First-principles data

Crystal	Symmetry	System	Theory	Remark	Result
AgLi₂Sn	Fm3̄m	structure optimized with r2SCAN	HSE06 + Boltzmann transport with a constant mean free path	not checked against measurements; the lattice has imaginary phonons at 295 K in one or more functionals	relative resistivity change in a transverse magnetic field (orbital effect, averaged over three axes, B times mean free path of 100 T nm) 0.62 %; relative resistivity change in a transverse magnetic field (orbital effect, averaged over three axes, B times mean free path of 1000 T nm) 28 %; longitudinal orbital magnetoresistance Δρ/ρ at Bℓ = 100 T nm, averaged over three axes 0.31 %; longitudinal orbital magnetoresistance Δρ/ρ at Bℓ = 1000 T nm, averaged over three axes 13 %
N₂OSi₂	Cmc2₁	N_O defect, net charge +1, S = 1 spin state, roughly Cs-symmetric	DD-PBE0 on HSE06 geometries	HSE06, which gave the structure, may spread the hole too far	total nitrogen spin population 2.00 electrons; total oxygen spin population 0.02 electrons; total silicon spin population -0.02 electrons
MoP	P6̄m2	WC structure, under uniaxial tensile stress along [101̄0]	DFT (r2SCAN)	-	effective elastic modulus of the slowest sound wave at tensile strain ε = 17.5% 16.5 GPa
CoSi2	-	B step (close-packed, with a triangular microfacet) on the (111) surface, fluorite structure, unreconstructed, terrace ending in a whole Si-Co-Si layer, one layer high, from the vicinal (553) surface with terraces 14.1 Å wide, third lowest-energy edge termination in PBEsol at midway chemical potentials, whose least coordinated atom is Co with 4 neighbours, with 1 fewer Si atom per period than the crystal and its terraces would have, for the Co atom with 6 neighbours within 2.76 Å	DFT (PBEsol)	-	displacement Δz from the ideal bulk site along the outward normal of the vicinal surface 0.02 angstrom; average bond length change relative to bulk 0.3 %; occupied d-band center relative to the Fermi level -1.95 eV
single Cu adatom on monolayer MoS2 under 1.5% of biaxial tension	-	-	transition-state theory on HSE06//r2SCAN+rVV10 with r2SCAN+rVV10's prefactor	the same calculation in r2SCAN+rVV10 missed its lab check on barriers	jump rate per path along the easiest diffusion direction at 25 °C 1.6e+07 s⁻¹; jump rate per path along the easiest diffusion direction at 100 °C 2e+08 s⁻¹; jump rate per path along the easiest diffusion direction at 250 °C 3.5e+09 s⁻¹; jump rate per path along the easiest diffusion direction at 400 °C 1.7e+10 s⁻¹
low quartz (O₂Si)	-	N_O–P_Si, charge +1, spin 1/2, about C1 symmetry, nucleus: P with 3 O at 1.53 Å and 1 N at 1.62 Å, part of the defect, 1.62 Å from the atom with the most spin	PBEsol on HSE06 geometries	the isotropic part lacks core polarization; in a test radical the isotropic part was over 25% off the all-electron value	isotropic ³¹P hyperfine coupling constant -84.2 MHz; ³¹P anisotropic hyperfine coupling constant b (A∥ = a + 2b) 2.04 MHz
gaseous Ru(C2H4)(CO)2	-	name: dicarbonyl(ethylene)ruthenium	r2SCAN-D4//ωB97X-D3(BJ)	-	singlet–triplet electronic energy gap (ET − ES) 0.48 eV
bare C54-TiSi2(001)	-	reaction Hf(NMe2)4 → Hf(NMe2)3* + NMe2* (Hf(NMe2)4 = tetrakis(dimethylamido)hafnium) at a full inhibitor layer of trimethoxy(propyl)silane (bound by Si(nPr)(OMe)3 → SiC5H13O2* + CH3O*; 1.3 per nm²), 1.57 nm² cell, gas at 10 Pa	transition-state theory on r2SCAN+rVV10	not checked against measurements; from a constrained structure, not a true saddle; the slab has a lower form; with estimated vibrations	log10 of the prefactor of the reaction from the adsorbed state in s⁻¹ at 250 °C 8.1; log10 of the rate constant from the adsorbed state in s⁻¹ at 250 °C -10.8
C₆H₆/Rh(211) adsorption system	-	-	RPBE//rev-vdW-DF2	the same calculation in rev-vdW-DF2 missed its lab check	surface binding energy of the adsorbate, Eb (negative if bound) -0.98 eV; formation energy relative to CH₄(g) and H₂(g) 6.02 eV
LaIr2Ge2	P4/nmm	r2SCAN structure	HSE06 + Boltzmann transport with a constant mean free path	the same calculation in r2SCAN missed its lab check; a component's sign depends on the scattering that is assumed; so anisotropic that a polycrystal's value can lie far from the mean	weak-field ordinary Hall coefficient at 295 K with the magnetic field along the a axis 5.90 ×10⁻¹⁰ m³/C; normal Hall coefficient at 295 K in a weak magnetic field parallel to c (negative for n-type conduction) 0.760 ×10⁻¹⁰ m³/C; ordinary Hall effect (OHE) coefficient averaged over orientations at 295 K (weak field, negative for electrons) 4.19 ×10⁻¹⁰ m³/C
amorphous Si₃N₄ with NH₂ and NH surface densities of 4.3 and 4.3 nm⁻², respectively	-	C atom (bonded to 3 H and N; one of 8 alike) of intact adsorbed Ti(NMe2)4, coverage = 0.86/nm2	PBEsol ΔSCF on r2SCAN+rVV10 geometries	not checked against measurements; one small patch, and a learned potential made the glass; the surface is metastable, as it has a lower form; partly dissociated, with a bond stretched by over 18%; a bond of the surface opens	shift in carbon 1s binding energy from that of carbon bonded to 3 H and N in gaseous tetrakis(dimethylamino)titanium -0.92 eV
bulk CsCl-type IrAl	-	zero external stress	r2SCAN+rVV10	not checked against measurements	lattice constant a 2.990 Å
a parallel bilayer of WSe2 in AbA BcB stacking	-	under a vertical pressure of 4 GPa, sites lettered from the bottom, anions in capitals	rev-vdW-DF2	not checked against measurements; sensitive to the choice of valence shells	van der Waals gap (distance between facing atomic planes) 2.845 angstrom
As dangling bond (backed by one Al, one Ga and one In) with added H near the interface of Al2O3 on As-terminated In0.5Ga0.5As(001)	-	in the In₀.₅Ga₀.₅As, 1.1 Å away from interface 1 with Al₂O₃, top (001) face, arsenic termination	DFT (r2SCAN)	one site in one model; this method missed its lab check	length of the As-H bond, charge 0 1.518 angstrom; arsenic–hydrogen harmonic stretching wavenumber, charge state 0 2155 cm^-1; anharmonic As–H stretch-mode frequency at charge state 0 2077 cm^-1; harmonic vibrational frequency of the As-D stretch, charge 0 1535 cm^-1; anharmonic As-D stretch wavenumber at charge state 0 1495 cm^-1
B at the Σ7 (321)[-111] symmetric tilt grain boundary in bcc W	-	most stable interstitial site, one solute atom per 0.94 nm²	DFT (r2SCAN)	this method missed its lab check	solute binding energy relative to an interstitial site in bulk W, negative if bound -3.54 eV
a-InGaZnO (In:Ga:Zn = 5:1:6)	-	O atom (bonded to 2 In, 1 Ga and 1 Zn at 1.88 to 2.31 Å), quenched sample no. 4, free of defects	LAK on r2SCAN geometries	such values missed their lab check; a learned potential made the glass	NQCC C_Q for ¹⁷O -2.31 MHz